Simulation summary

[GGA-PBEsol] rutile zinc(II) fluoride: lattice parameter a = 4.711 Å, cell length c = 3.132 Å, mass per unit volume = 4.939 g cm⁻³, average nearest-neighbor distance ⟨d_NN⟩ = 2.023 Å [observed: a = 4.72, c = 3.14 Å (rutile), density 4.9 g/cm³ (tetragonal)]
[GGA-PBE] ordered Si₀.₅Sn₀.₅ (space group C2/c): lattice parameter a = 8.580 Å, b = 8.576 Å, cell length c = 7.290 Å, mass per unit volume = 4.444 g cm⁻³, average nearest-neighbor distance ⟨d_NN⟩ = 2.506 Å, lattice angle β of the conventional cell = 125.1 °